Simulation summary

r²SCAN+U gives MoO(PO4) [Cc] a magnetic moment per atom of 0.00 μB per atom.

HSE06 hybrid DFT gives BiP₉ [P2₁/c, no. 14] a cell volume per atom of 27.8 Å3/atom.

the study of adsorption in HSE06+D4 (starting from r²SCAN's structures) predicts that the (010) surface of Be2Ge2AsP3 [Pc] has a HSE06-D4 adsorption energy of CO of -0.82 eV.

r²SCAN+rVV10 gives SrMg₂As₂ (0001) [P-3m1, no. 164] a surface formation energy of 0.82 J/m2.

r²SCAN+rVV10 predicts that Bi(SO₃)F [P2₁/m, no. 11] has an effective mass of electrons of 0.84 m0.

r²SCAN+rVV10 predicts that the (110) surface of TiSn2O4 [P42/mbc] has a surface formation energy of 0.41 J/m2.

r2SCAN meta-GGA gives ditungsten trinitride [P6₃/mcm, no. 193] a magnetic moment per atom of 0.00 μB per atom.

r2SCAN meta-GGA gives Co₂ZrIn (110) [Fm-3m, no. 225] a surface formation energy of 1.90 J/m2.